Calculations on Ni$_{2}$Pt$_{3}$CoFe$_{2}$ [Pmm2, orthorhombic] with GGA-PBEsol yield a net moment of 1.31 μB/atom.